First-principles data

- K3Mg3Al5Ir4O24 [No. 149]: r2SCAN+rVV10 (remark: the magnetic order is undecided) largest atomic magnetic moment 1.15 μB, μ_0M 0.00 T